Relaxed structures from a DFT study of the etch step *GeF2 + *O + HF(g) + HF(g) → *GeF2-F + *O-H + HF(g) (HF splitting its H-F bond over GeF2 and O, with a second HF as the proton's relay) on fluorinated rutile GeO2(110), with 5.6 terminal F and 5.6 bridging F per nm²

They can include metastable forms, forms that only their symmetry keeps from distorting, and reference structures, such as a clean host or a free molecule. Many lattices were held, and may come from another functional. Learned potentials proposed many of the starting structures, and made any amorphous part.

A slab (26 F, 48 Ge, 2 H and 84 O atoms), relaxed in r2SCAN+rVV10 with the first 78 atoms held:
160
Lattice="10.6193 0 0 3.3333 10.0826 0 0 0 30" pbc="T T F"
F 0 0 6
F 2.326 1.68 6
F 4.652 3.361 6
F 6.977 5.041 6
F 9.302 6.722 6
F 11.627 8.402 6
F 6.473 0.841 6.663
F 8.798 2.521 6.663
F 11.123 4.201 6.662
F 2.83 5.882 6.662
F 5.155 7.562 6.662
F 7.481 9.243 6.663
Ge 0 0.001 7.717
Ge 2.326 1.681 7.717
Ge 4.651 3.361 7.717
Ge 6.977 5.042 7.717
Ge 9.302 6.722 7.717
Ge 11.627 8.403 7.717
O 8.725 0.173 7.83
O 4.22 1.508 7.831
O 11.05 1.853 7.83
O 6.546 3.189 7.831
O 2.756 3.534 7.83
O 8.871 4.869 7.831
O 5.082 5.214 7.83
O 11.196 6.55 7.831
O 7.407 6.895 7.83
O 2.903 8.23 7.83
O 9.733 8.575 7.83
O 5.228 9.91 7.83
Ge 5.31 0.001 7.934
Ge 7.635 1.681 7.934
Ge 9.961 3.361 7.934
Ge 1.667 5.042 7.933
Ge 3.992 6.722 7.933
Ge 6.318 8.403 7.934
O 6.473 0.841 9.081
O 8.798 2.521 9.082
O 11.123 4.201 9.081
O 2.829 5.882 9.081
O 5.155 7.562 9.081
O 7.48 9.243 9.081
O 0.001 0 9.687
O 2.326 1.681 9.687
O 4.651 3.361 9.687
O 6.977 5.041 9.687
O 9.302 6.722 9.687
O 11.628 8.402 9.687
Ge 1.163 0.84 10.883
Ge 3.489 2.521 10.883
Ge 5.814 4.201 10.883
Ge 8.139 5.882 10.883
Ge 10.465 7.562 10.883
Ge 12.79 9.243 10.883
O 8.341 0.704 10.957
Ge 6.473 0.84 11.008
O 4.604 0.977 10.957
O 10.666 2.385 10.957
Ge 8.798 2.521 11.009
O 6.93 2.657 10.957
O 2.373 4.065 10.957
Ge 11.123 4.201 11.009
O 9.255 4.338 10.958
O 4.698 5.745 10.957
Ge 2.83 5.882 11.008
O 11.58 6.018 10.957
O 7.023 7.426 10.957
Ge 5.155 7.562 11.008
O 3.287 7.699 10.958
O 9.349 9.106 10.957
Ge 7.481 9.243 11.008
O 5.612 9.379 10.957
O 0 0.001 12.112
O 2.326 1.681 12.112
O 4.651 3.361 12.112
O 6.976 5.042 12.112
O 9.302 6.722 12.112
O 11.627 8.403 12.112
O 6.473 0.84 12.886
O 8.8 2.522 12.887
O 11.124 4.202 12.887
O 2.829 5.883 12.888
O 5.154 7.563 12.888
O 7.479 9.242 12.887
Ge 0 0.001 13.99
O 8.75 0.138 14.04
O 4.195 1.544 14.043
Ge 2.326 1.681 13.99
O 11.076 1.818 14.041
O 6.521 3.223 14.039
Ge 4.652 3.363 13.994
O 2.783 3.498 14.042
O 8.845 4.905 14.044
Ge 6.975 5.041 13.994
O 5.108 5.179 14.039
O 11.171 6.586 14.042
Ge 9.302 6.722 13.99
O 7.433 6.859 14.042
O 2.876 8.267 14.043
Ge 11.627 8.403 13.99
O 9.758 8.541 14.04
O 5.202 9.946 14.043
Ge 5.308 0 14.112
Ge 7.637 1.682 14.111
Ge 9.962 3.363 14.117
Ge 1.669 5.042 14.118
Ge 3.993 6.722 14.118
Ge 6.317 8.401 14.119
O 6.473 0.842 15.311
O 8.796 2.52 15.316
O 11.124 4.2 15.315
O 2.831 5.881 15.317
O 5.156 7.561 15.317
O 7.483 9.244 15.315
O 10.617 0.005 15.917
O 2.327 1.681 15.917
O 4.657 3.365 15.919
O 6.972 5.037 15.919
O 9.301 6.727 15.916
O 11.625 8.406 15.917
Ge 1.163 0.841 17.07
Ge 3.488 2.525 17.063
Ge 5.81 4.208 17.092
Ge 8.139 5.882 17.064
Ge 10.466 7.561 17.069
Ge 12.792 9.24 17.066
O 8.362 0.669 17.178
O 4.586 1.011 17.176
O 10.692 2.347 17.177
O 6.899 2.69 17.19
O 2.396 4.031 17.17
O 9.232 4.372 17.168
O 4.724 5.711 17.183
O 11.553 6.056 17.168
O 7.05 7.394 17.17
O 3.261 7.736 17.166
O 9.38 9.076 17.181
O 5.586 9.419 17.169
Ge 6.473 0.841 17.262
Ge 8.801 2.524 17.28
Ge 11.125 4.204 17.286
Ge 2.829 5.883 17.292
Ge 5.156 7.564 17.292
Ge 7.479 9.242 17.285
F 10.614 0 18.341
F 2.326 1.68 18.338
F 4.633 3.342 18.333
F 7.001 5.052 18.33
F 9.305 6.726 18.337
F 11.631 8.404 18.341
F 6.482 0.83 19.016
F 8.783 2.511 19.008
F 11.118 4.201 19.007
F 2.817 5.892 19.01
F 5.152 7.581 19.009
F 7.485 9.251 19.007
H 6.863 1.753 20.391
F 5.645 4.453 20.5
H 6.074 3.697 20.861
F 6.824 2.268 21.175

A slab (26 F, 48 Ge, 2 H and 84 O atoms), relaxed in r2SCAN+rVV10 with the first 78 atoms held:
160
Lattice="10.6193 0 0 3.3333 10.0826 0 0 0 30" pbc="T T F"
F 0 0 6
F 2.326 1.68 6
F 4.652 3.361 6
F 6.977 5.041 6
F 9.302 6.722 6
F 11.627 8.402 6
F 6.473 0.841 6.663
F 8.798 2.521 6.663
F 11.123 4.201 6.662
F 2.83 5.882 6.662
F 5.155 7.562 6.662
F 7.481 9.243 6.663
Ge 0 0.001 7.717
Ge 2.326 1.681 7.717
Ge 4.651 3.361 7.717
Ge 6.977 5.042 7.717
Ge 9.302 6.722 7.717
Ge 11.627 8.403 7.717
O 8.725 0.173 7.83
O 4.22 1.508 7.831
O 11.05 1.853 7.83
O 6.546 3.189 7.831
O 2.756 3.534 7.83
O 8.871 4.869 7.831
O 5.082 5.214 7.83
O 11.196 6.55 7.831
O 7.407 6.895 7.83
O 2.903 8.23 7.83
O 9.733 8.575 7.83
O 5.228 9.91 7.83
Ge 5.31 0.001 7.934
Ge 7.635 1.681 7.934
Ge 9.961 3.361 7.934
Ge 1.667 5.042 7.933
Ge 3.992 6.722 7.933
Ge 6.318 8.403 7.934
O 6.473 0.841 9.081
O 8.798 2.521 9.082
O 11.123 4.201 9.081
O 2.829 5.882 9.081
O 5.155 7.562 9.081
O 7.48 9.243 9.081
O 0.001 0 9.687
O 2.326 1.681 9.687
O 4.651 3.361 9.687
O 6.977 5.041 9.687
O 9.302 6.722 9.687
O 11.628 8.402 9.687
Ge 1.163 0.84 10.883
Ge 3.489 2.521 10.883
Ge 5.814 4.201 10.883
Ge 8.139 5.882 10.883
Ge 10.465 7.562 10.883
Ge 12.79 9.243 10.883
O 8.341 0.704 10.957
Ge 6.473 0.84 11.008
O 4.604 0.977 10.957
O 10.666 2.385 10.957
Ge 8.798 2.521 11.009
O 6.93 2.657 10.957
O 2.373 4.065 10.957
Ge 11.123 4.201 11.009
O 9.255 4.338 10.958
O 4.698 5.745 10.957
Ge 2.83 5.882 11.008
O 11.58 6.018 10.957
O 7.023 7.426 10.957
Ge 5.155 7.562 11.008
O 3.287 7.699 10.958
O 9.349 9.106 10.957
Ge 7.481 9.243 11.008
O 5.612 9.379 10.957
O 0 0.001 12.112
O 2.326 1.681 12.112
O 4.651 3.361 12.112
O 6.976 5.042 12.112
O 9.302 6.722 12.112
O 11.627 8.403 12.112
O 6.476 0.834 12.898
O 8.803 2.518 12.894
O 11.124 4.194 12.873
O 2.846 5.867 12.871
O 5.168 7.543 12.879
O 7.491 9.229 12.883
O 8.752 0.134 14.041
O 4.21 1.541 14.04
Ge 2.333 1.676 13.984
O 11.077 1.814 14.046
Ge 4.667 3.356 14.011
Ge 6.98 5.031 14.019
O 11.161 6.581 14.022
Ge 9.298 6.711 14.017
O 2.879 8.264 14.005
Ge 11.63 8.394 13.979
O 5.207 9.945 14.006
Ge 3.34 10.077 13.98
Ge 7.646 1.668 14.108
O 6.534 3.227 14.055
Ge 9.968 3.357 14.12
O 2.805 3.491 14.06
O 8.834 4.889 14.066
Ge 1.67 5.038 14.091
O 5.124 5.172 14.096
Ge 3.992 6.727 14.111
O 7.428 6.834 14.088
Ge 6.318 8.403 14.106
O 9.757 8.538 14.065
Ge 8.641 10.077 14.127
O 6.474 0.889 15.334
O 8.771 2.518 15.329
O 11.148 4.19 15.275
O 2.795 5.91 15.266
O 5.147 7.597 15.291
O 7.475 9.229 15.301
O 2.364 1.608 15.893
O 11.656 8.393 15.89
O 3.355 10.053 15.895
O 4.728 3.294 15.987
O 9.322 6.666 15.95
O 7.006 4.951 16.141
O 4.641 5.764 16.95
Ge 10.52 7.54 17.039
O 8.379 0.671 17.115
Ge 1.198 0.775 17.052
O 10.776 2.291 17.098
Ge 3.488 2.442 17.059
O 2.421 4 17.071
O 9.353 4.288 17.088
O 11.596 6.028 17.138
O 9.397 9.025 17.075
Ge 12.814 9.228 17.053
O 4.605 0.924 17.16
Ge 5.683 4.284 17.205
Ge 8.231 5.84 17.208
Ge 2.818 5.884 17.237
O 7.065 7.35 17.168
O 3.258 7.741 17.161
O 5.608 9.372 17.177
Ge 6.482 0.723 17.265
Ge 8.94 2.473 17.257
Ge 11.197 4.162 17.255
Ge 5.158 7.546 17.263
Ge 7.504 9.171 17.286
O 6.884 2.71 17.588
F 2.302 1.598 18.323
F 11.671 8.436 18.314
F 3.336 10.071 18.324
F 4.391 3.104 18.427
F 9.545 6.873 18.38
H 6.897 2.694 18.628
F 7.93 5.289 18.807
F 5.768 4.846 18.851
F 6.556 0.641 18.989
F 8.974 2.396 18.981
F 11.211 4.13 18.976
F 2.888 5.816 18.955
F 5.136 7.516 18.981
F 7.54 9.181 19.007
H 6.408 3.858 20.113
F 6.695 2.965 20.152

A slab (26 F, 48 Ge, 2 H and 84 O atoms), relaxed in r2SCAN+rVV10 with the first 78 atoms held:
160
Lattice="10.6193 0 0 3.3333 10.0826 0 0 0 30" pbc="T T F"
F 0 0 6
F 2.326 1.68 6
F 4.652 3.361 6
F 6.977 5.041 6
F 9.302 6.722 6
F 11.627 8.402 6
F 6.473 0.841 6.663
F 8.798 2.521 6.663
F 11.123 4.201 6.662
F 2.83 5.882 6.662
F 5.155 7.562 6.662
F 7.481 9.243 6.663
Ge 0 0.001 7.717
Ge 2.326 1.681 7.717
Ge 4.651 3.361 7.717
Ge 6.977 5.042 7.717
Ge 9.302 6.722 7.717
Ge 11.627 8.403 7.717
O 8.725 0.173 7.83
O 4.22 1.508 7.831
O 11.05 1.853 7.83
O 6.546 3.189 7.831
O 2.756 3.534 7.83
O 8.871 4.869 7.831
O 5.082 5.214 7.83
O 11.196 6.55 7.831
O 7.407 6.895 7.83
O 2.903 8.23 7.83
O 9.733 8.575 7.83
O 5.228 9.91 7.83
Ge 5.31 0.001 7.934
Ge 7.635 1.681 7.934
Ge 9.961 3.361 7.934
Ge 1.667 5.042 7.933
Ge 3.992 6.722 7.933
Ge 6.318 8.403 7.934
O 6.473 0.841 9.081
O 8.798 2.521 9.082
O 11.123 4.201 9.081
O 2.829 5.882 9.081
O 5.155 7.562 9.081
O 7.48 9.243 9.081
O 0.001 0 9.687
O 2.326 1.681 9.687
O 4.651 3.361 9.687
O 6.977 5.041 9.687
O 9.302 6.722 9.687
O 11.628 8.402 9.687
Ge 1.163 0.84 10.883
Ge 3.489 2.521 10.883
Ge 5.814 4.201 10.883
Ge 8.139 5.882 10.883
Ge 10.465 7.562 10.883
Ge 12.79 9.243 10.883
O 8.341 0.704 10.957
Ge 6.473 0.84 11.008
O 4.604 0.977 10.957
O 10.666 2.385 10.957
Ge 8.798 2.521 11.009
O 6.93 2.657 10.957
O 2.373 4.065 10.957
Ge 11.123 4.201 11.009
O 9.255 4.338 10.958
O 4.698 5.745 10.957
Ge 2.83 5.882 11.008
O 11.58 6.018 10.957
O 7.023 7.426 10.957
Ge 5.155 7.562 11.008
O 3.287 7.699 10.958
O 9.349 9.106 10.957
Ge 7.481 9.243 11.008
O 5.612 9.379 10.957
O 0 0.001 12.112
O 2.326 1.681 12.112
O 4.651 3.361 12.112
O 6.976 5.042 12.112
O 9.302 6.722 12.112
O 11.627 8.403 12.112
O 6.472 0.841 12.886
O 8.8 2.522 12.887
O 11.124 4.202 12.887
O 2.829 5.883 12.887
O 5.154 7.564 12.888
O 7.478 9.243 12.887
Ge 0 0 13.99
O 8.75 0.139 14.039
O 4.195 1.544 14.043
Ge 2.326 1.682 13.99
O 11.076 1.818 14.041
O 6.521 3.223 14.039
Ge 4.652 3.363 13.993
O 2.783 3.498 14.041
O 8.845 4.905 14.044
Ge 6.975 5.042 13.995
O 5.108 5.179 14.038
O 11.17 6.586 14.042
Ge 9.302 6.722 13.989
O 7.433 6.859 14.041
O 2.876 8.267 14.043
Ge 11.626 8.404 13.99
O 9.758 8.541 14.04
O 5.202 9.947 14.043
Ge 5.308 -0.001 14.112
Ge 7.636 1.683 14.111
Ge 9.962 3.363 14.117
Ge 1.669 5.042 14.117
Ge 3.993 6.722 14.118
Ge 6.316 8.402 14.119
O 6.474 0.842 15.311
O 8.796 2.521 15.316
O 11.125 4.201 15.314
O 2.831 5.882 15.316
O 5.156 7.561 15.317
O 7.483 9.244 15.315
O 10.616 0.006 15.918
O 2.327 1.682 15.916
O 4.656 3.366 15.918
O 6.972 5.037 15.919
O 9.3 6.727 15.916
O 11.625 8.407 15.917
Ge 1.163 0.842 17.07
Ge 3.488 2.526 17.062
Ge 5.809 4.209 17.092
Ge 8.138 5.883 17.064
Ge 10.466 7.561 17.067
Ge 12.792 9.241 17.066
O 8.361 0.669 17.178
O 4.586 1.012 17.175
O 10.691 2.348 17.176
O 6.898 2.691 17.19
O 2.396 4.032 17.169
O 9.232 4.372 17.167
O 4.724 5.712 17.182
O 11.553 6.057 17.167
O 7.05 7.395 17.171
O 3.261 7.736 17.166
O 9.379 9.077 17.18
O 5.586 9.42 17.169
Ge 6.472 0.842 17.26
Ge 8.8 2.525 17.281
Ge 11.125 4.204 17.285
Ge 2.829 5.884 17.291
Ge 5.155 7.564 17.293
Ge 7.479 9.243 17.285
F 10.615 0.001 18.341
F 2.327 1.681 18.337
F 4.634 3.343 18.333
F 7 5.051 18.33
F 9.304 6.726 18.336
F 11.63 8.405 18.34
F 6.481 0.828 19.015
F 8.781 2.513 19.009
F 11.118 4.202 19.006
F 2.816 5.894 19.009
F 5.151 7.582 19.01
F 7.485 9.253 19.007
H 6.778 1.758 20.386
F 5.611 4.501 20.489
H 6.015 3.731 20.848
F 6.734 2.285 21.163

A slab (26 F, 48 Ge, 2 H and 84 O atoms), relaxed in r2SCAN+rVV10 with the first 78 atoms held:
160
Lattice="10.6193 0 0 3.3333 10.0826 0 0 0 30" pbc="T T F"
F 0 0 6
F 2.326 1.68 6
F 4.652 3.361 6
F 6.977 5.041 6
F 9.302 6.722 6
F 11.627 8.402 6
F 6.473 0.841 6.663
F 8.798 2.521 6.663
F 11.123 4.201 6.662
F 2.83 5.882 6.662
F 5.155 7.562 6.662
F 7.481 9.243 6.663
Ge 0 0.001 7.717
Ge 2.326 1.681 7.717
Ge 4.651 3.361 7.717
Ge 6.977 5.042 7.717
Ge 9.302 6.722 7.717
Ge 11.627 8.403 7.717
O 8.725 0.173 7.83
O 4.22 1.508 7.831
O 11.05 1.853 7.83
O 6.546 3.189 7.831
O 2.756 3.534 7.83
O 8.871 4.869 7.831
O 5.082 5.214 7.83
O 11.196 6.55 7.831
O 7.407 6.895 7.83
O 2.903 8.23 7.83
O 9.733 8.575 7.83
O 5.228 9.91 7.83
Ge 5.31 0.001 7.934
Ge 7.635 1.681 7.934
Ge 9.961 3.361 7.934
Ge 1.667 5.042 7.933
Ge 3.992 6.722 7.933
Ge 6.318 8.403 7.934
O 6.473 0.841 9.081
O 8.798 2.521 9.082
O 11.123 4.201 9.081
O 2.829 5.882 9.081
O 5.155 7.562 9.081
O 7.48 9.243 9.081
O 0.001 0 9.687
O 2.326 1.681 9.687
O 4.651 3.361 9.687
O 6.977 5.041 9.687
O 9.302 6.722 9.687
O 11.628 8.402 9.687
Ge 1.163 0.84 10.883
Ge 3.489 2.521 10.883
Ge 5.814 4.201 10.883
Ge 8.139 5.882 10.883
Ge 10.465 7.562 10.883
Ge 12.79 9.243 10.883
O 8.341 0.704 10.957
Ge 6.473 0.84 11.008
O 4.604 0.977 10.957
O 10.666 2.385 10.957
Ge 8.798 2.521 11.009
O 6.93 2.657 10.957
O 2.373 4.065 10.957
Ge 11.123 4.201 11.009
O 9.255 4.338 10.958
O 4.698 5.745 10.957
Ge 2.83 5.882 11.008
O 11.58 6.018 10.957
O 7.023 7.426 10.957
Ge 5.155 7.562 11.008
O 3.287 7.699 10.958
O 9.349 9.106 10.957
Ge 7.481 9.243 11.008
O 5.612 9.379 10.957
O 0 0.001 12.112
O 2.326 1.681 12.112
O 4.651 3.361 12.112
O 6.976 5.042 12.112
O 9.302 6.722 12.112
O 11.627 8.403 12.112
O 6.473 0.841 12.886
O 8.8 2.522 12.887
O 11.124 4.203 12.887
O 2.829 5.883 12.887
O 5.154 7.564 12.888
O 7.479 9.242 12.887
Ge 0 0.001 13.99
O 8.75 0.139 14.04
O 4.195 1.544 14.042
Ge 2.326 1.681 13.99
O 11.076 1.818 14.041
O 6.521 3.223 14.038
Ge 4.652 3.363 13.993
O 2.783 3.498 14.041
O 8.845 4.905 14.043
Ge 6.975 5.042 13.994
O 5.108 5.179 14.038
O 11.17 6.586 14.042
Ge 9.302 6.722 13.989
O 7.433 6.859 14.041
O 2.877 8.267 14.043
Ge 11.627 8.403 13.99
O 9.758 8.541 14.039
O 5.202 9.947 14.042
Ge 5.308 0 14.111
Ge 7.637 1.683 14.11
Ge 9.962 3.363 14.117
Ge 1.669 5.042 14.117
Ge 3.993 6.722 14.118
Ge 6.316 8.402 14.118
O 6.474 0.842 15.309
O 8.795 2.521 15.315
O 11.124 4.201 15.314
O 2.831 5.882 15.316
O 5.156 7.561 15.317
O 7.483 9.244 15.314
O 10.617 0.006 15.918
O 2.327 1.681 15.916
O 4.657 3.365 15.918
O 6.972 5.037 15.918
O 9.3 6.727 15.915
O 11.625 8.407 15.916
Ge 1.164 0.842 17.07
Ge 3.488 2.526 17.062
Ge 5.809 4.209 17.091
Ge 8.138 5.883 17.064
Ge 10.466 7.561 17.067
Ge 12.792 9.241 17.067
O 8.362 0.669 17.176
O 4.586 1.013 17.176
O 10.691 2.348 17.175
O 6.898 2.69 17.191
O 2.396 4.032 17.169
O 9.231 4.372 17.169
O 4.723 5.712 17.183
O 11.552 6.056 17.165
O 7.05 7.395 17.17
O 3.261 7.736 17.167
O 9.379 9.077 17.178
O 5.586 9.419 17.168
Ge 6.473 0.841 17.257
Ge 8.801 2.525 17.281
Ge 11.125 4.204 17.285
Ge 2.829 5.884 17.291
Ge 5.155 7.564 17.293
Ge 7.479 9.243 17.285
F 10.615 0.001 18.341
F 2.327 1.68 18.337
F 4.633 3.342 18.333
F 7 5.051 18.33
F 9.306 6.727 18.336
F 11.629 8.404 18.34
F 6.483 0.821 19.012
F 8.783 2.509 19.009
F 11.118 4.201 19.006
F 2.812 5.894 19.008
F 5.151 7.584 19.01
F 7.488 9.254 19.007
H 6.728 1.753 20.37
F 5.598 4.514 20.486
H 5.986 3.737 20.846
F 6.676 2.277 21.149

A slab (25 F, 48 Ge, 1 H and 84 O atoms), relaxed in r2SCAN+rVV10 with the first 78 atoms held:
158
Lattice="10.6193 0 0 3.3333 10.0826 0 0 0 30" pbc="T T F"
F 0 0 6
F 2.326 1.68 6
F 4.652 3.361 6
F 6.977 5.041 6
F 9.302 6.722 6
F 11.627 8.402 6
F 6.473 0.841 6.663
F 8.798 2.521 6.663
F 11.123 4.201 6.662
F 2.83 5.882 6.662
F 5.155 7.562 6.662
F 7.481 9.243 6.663
Ge 0 0.001 7.717
Ge 2.326 1.681 7.717
Ge 4.651 3.361 7.717
Ge 6.977 5.042 7.717
Ge 9.302 6.722 7.717
Ge 11.627 8.403 7.717
O 8.725 0.173 7.83
O 4.22 1.508 7.831
O 11.05 1.853 7.83
O 6.546 3.189 7.831
O 2.756 3.534 7.83
O 8.871 4.869 7.831
O 5.082 5.214 7.83
O 11.196 6.55 7.831
O 7.407 6.895 7.83
O 2.903 8.23 7.83
O 9.733 8.575 7.83
O 5.228 9.91 7.83
Ge 5.31 0.001 7.934
Ge 7.635 1.681 7.934
Ge 9.961 3.361 7.934
Ge 1.667 5.042 7.933
Ge 3.992 6.722 7.933
Ge 6.318 8.403 7.934
O 6.473 0.841 9.081
O 8.798 2.521 9.082
O 11.123 4.201 9.081
O 2.829 5.882 9.081
O 5.155 7.562 9.081
O 7.48 9.243 9.081
O 0.001 0 9.687
O 2.326 1.681 9.687
O 4.651 3.361 9.687
O 6.977 5.041 9.687
O 9.302 6.722 9.687
O 11.628 8.402 9.687
Ge 1.163 0.84 10.883
Ge 3.489 2.521 10.883
Ge 5.814 4.201 10.883
Ge 8.139 5.882 10.883
Ge 10.465 7.562 10.883
Ge 12.79 9.243 10.883
O 8.341 0.704 10.957
Ge 6.473 0.84 11.008
O 4.604 0.977 10.957
O 10.666 2.385 10.957
Ge 8.798 2.521 11.009
O 6.93 2.657 10.957
O 2.373 4.065 10.957
Ge 11.123 4.201 11.009
O 9.255 4.338 10.958
O 4.698 5.745 10.957
Ge 2.83 5.882 11.008
O 11.58 6.018 10.957
O 7.023 7.426 10.957
Ge 5.155 7.562 11.008
O 3.287 7.699 10.958
O 9.349 9.106 10.957
Ge 7.481 9.243 11.008
O 5.612 9.379 10.957
O 0 0.001 12.112
O 2.326 1.681 12.112
O 4.651 3.361 12.112
O 6.976 5.042 12.112
O 9.302 6.722 12.112
O 11.627 8.403 12.112
O 6.479 0.837 12.896
O 8.802 2.518 12.895
O 11.12 4.204 12.886
O 2.828 5.888 12.895
O 5.156 7.563 12.895
O 7.483 9.228 12.885
O 4.18 1.522 14.008
Ge 2.315 1.673 13.969
O 11.057 1.81 14.044
O 6.533 3.234 14.032
O 2.758 3.488 14.01
O 8.858 4.913 14.013
Ge 6.975 5.05 13.959
O 5.119 5.184 14.01
Ge 9.317 6.726 13.979
Ge 11.637 8.406 13.988
O 5.191 9.93 14.042
Ge 13.949 10.077 13.991
Ge 5.3 0.011 14.111
O 8.751 0.142 14.056
Ge 7.632 1.697 14.116
Ge 4.646 3.361 14.059
Ge 9.955 3.369 14.12
Ge 1.679 5.028 14.118
O 11.189 6.591 14.051
Ge 4.007 6.702 14.124
O 7.444 6.859 14.053
O 2.882 8.262 14.055
Ge 6.317 8.393 14.122
O 9.77 8.551 14.054
O 6.466 0.889 15.333
O 8.754 2.558 15.347
O 11.119 4.205 15.314
O 2.872 5.856 15.339
O 5.167 7.513 15.342
O 7.485 9.235 15.308
O 2.284 1.649 15.878
O 4.639 3.354 15.876
O 7.035 5.027 15.884
O 9.344 6.738 15.9
O 11.655 8.421 15.938
O 13.945 10.075 15.944
H 6.916 4.072 16.157
Ge 3.501 2.526 16.898
Ge 8.188 5.906 17.019
Ge 1.169 0.83 17.088
O 4.565 0.986 17.125
O 2.376 4.02 17.14
O 7.074 7.386 17.121
Ge 10.494 7.576 17.075
Ge 12.807 9.239 17.091
O 8.325 0.735 17.2
O 10.679 2.343 17.189
O 9.253 4.383 17.162
O 11.579 6.067 17.18
O 3.31 7.674 17.205
O 9.4 9.085 17.176
O 5.583 9.385 17.176
Ge 6.435 0.865 17.275
Ge 8.813 2.546 17.344
Ge 11.136 4.204 17.281
Ge 2.852 5.835 17.309
Ge 5.192 7.527 17.32
Ge 7.484 9.24 17.267
O 6.801 2.929 17.361
O 4.833 5.566 17.419
F 2.288 1.639 18.293
Ge 5.761 4.216 18.3
F 9.358 6.762 18.323
F 11.675 8.437 18.361
F 13.921 10.056 18.364
F 4.31 3.104 18.475
F 7.29 5.285 18.498
F 6.412 0.94 18.998
F 11.12 4.208 19.004
F 2.824 5.821 19.036
F 5.236 7.553 19.045
F 7.503 9.216 18.99
F 8.789 2.574 19.066
F 5.789 4.209 19.992

A slab (25 F, 48 Ge, 1 H and 84 O atoms), relaxed in r2SCAN+rVV10 with the first 78 atoms held:
158
Lattice="10.6193 0 0 3.3333 10.0826 0 0 0 30" pbc="T T F"
F 0 0 6
F 2.326 1.68 6
F 4.652 3.361 6
F 6.977 5.041 6
F 9.302 6.722 6
F 11.627 8.402 6
F 6.473 0.841 6.663
F 8.798 2.521 6.663
F 11.123 4.201 6.662
F 2.83 5.882 6.662
F 5.155 7.562 6.662
F 7.481 9.243 6.663
Ge 0 0.001 7.717
Ge 2.326 1.681 7.717
Ge 4.651 3.361 7.717
Ge 6.977 5.042 7.717
Ge 9.302 6.722 7.717
Ge 11.627 8.403 7.717
O 8.725 0.173 7.83
O 4.22 1.508 7.831
O 11.05 1.853 7.83
O 6.546 3.189 7.831
O 2.756 3.534 7.83
O 8.871 4.869 7.831
O 5.082 5.214 7.83
O 11.196 6.55 7.831
O 7.407 6.895 7.83
O 2.903 8.23 7.83
O 9.733 8.575 7.83
O 5.228 9.91 7.83
Ge 5.31 0.001 7.934
Ge 7.635 1.681 7.934
Ge 9.961 3.361 7.934
Ge 1.667 5.042 7.933
Ge 3.992 6.722 7.933
Ge 6.318 8.403 7.934
O 6.473 0.841 9.081
O 8.798 2.521 9.082
O 11.123 4.201 9.081
O 2.829 5.882 9.081
O 5.155 7.562 9.081
O 7.48 9.243 9.081
O 0.001 0 9.687
O 2.326 1.681 9.687
O 4.651 3.361 9.687
O 6.977 5.041 9.687
O 9.302 6.722 9.687
O 11.628 8.402 9.687
Ge 1.163 0.84 10.883
Ge 3.489 2.521 10.883
Ge 5.814 4.201 10.883
Ge 8.139 5.882 10.883
Ge 10.465 7.562 10.883
Ge 12.79 9.243 10.883
O 8.341 0.704 10.957
Ge 6.473 0.84 11.008
O 4.604 0.977 10.957
O 10.666 2.385 10.957
Ge 8.798 2.521 11.009
O 6.93 2.657 10.957
O 2.373 4.065 10.957
Ge 11.123 4.201 11.009
O 9.255 4.338 10.958
O 4.698 5.745 10.957
Ge 2.83 5.882 11.008
O 11.58 6.018 10.957
O 7.023 7.426 10.957
Ge 5.155 7.562 11.008
O 3.287 7.699 10.958
O 9.349 9.106 10.957
Ge 7.481 9.243 11.008
O 5.612 9.379 10.957
O 0 0.001 12.112
O 2.326 1.681 12.112
O 4.651 3.361 12.112
O 6.976 5.042 12.112
O 9.302 6.722 12.112
O 11.627 8.403 12.112
O 6.472 0.838 12.892
O 8.8 2.523 12.89
O 11.125 4.199 12.875
O 2.844 5.87 12.875
O 5.166 7.545 12.88
O 7.487 9.232 12.88
O 8.752 0.135 14.034
O 4.207 1.544 14.045
Ge 2.331 1.678 13.986
O 11.075 1.816 14.04
Ge 4.662 3.357 14.008
Ge 6.98 5.035 14.02
O 11.163 6.581 14.029
Ge 9.299 6.713 14.016
O 2.878 8.266 14.01
Ge 11.629 8.396 13.979
O 5.206 9.946 14.013
Ge 3.339 10.077 13.979
Ge 7.645 1.669 14.1
O 6.53 3.226 14.066
Ge 9.97 3.36 14.115
O 2.802 3.493 14.057
O 8.836 4.892 14.067
Ge 1.672 5.04 14.101
O 5.123 5.171 14.096
Ge 3.991 6.728 14.113
O 7.429 6.837 14.08
Ge 6.315 8.4 14.109
O 9.757 8.538 14.059
Ge 8.638 10.076 14.12
O 6.477 0.878 15.32
O 8.777 2.516 15.319
O 11.142 4.188 15.28
O 2.811 5.902 15.278
O 5.146 7.585 15.295
O 7.477 9.229 15.294
O 2.343 1.628 15.899
O 11.654 8.401 15.891
O 3.345 10.065 15.895
O 4.697 3.312 15.994
O 9.319 6.684 15.954
O 7.001 4.981 16.117
O 4.648 5.769 17.031
Ge 10.523 7.551 17.044
O 8.379 0.668 17.125
Ge 1.184 0.783 17.056
O 4.594 0.927 17.125
O 10.754 2.301 17.131
Ge 3.466 2.447 17.079
O 2.4 4.012 17.088
O 9.329 4.305 17.093
O 11.593 6.038 17.124
O 7.058 7.377 17.15
O 9.397 9.038 17.092
Ge 12.813 9.231 17.055
Ge 6.473 0.725 17.242
Ge 8.931 2.477 17.236
Ge 5.685 4.296 17.162
Ge 8.222 5.868 17.202
O 3.26 7.744 17.161
O 5.596 9.381 17.165
Ge 11.177 4.182 17.265
Ge 2.812 5.886 17.259
Ge 5.157 7.562 17.276
Ge 7.494 9.188 17.281
O 6.884 2.683 17.448
F 2.263 1.579 18.332
F 11.681 8.447 18.318
F 3.33 10.073 18.329
H 6.918 2.685 18.444
F 9.585 6.907 18.396
F 4.304 3.043 18.478
F 5.909 4.542 18.837
F 7.909 5.438 18.82
F 6.515 0.777 18.978
F 8.826 2.471 18.969
F 11.172 4.155 18.985
F 2.853 5.844 18.976
F 5.151 7.519 18.992
F 7.529 9.208 19.001
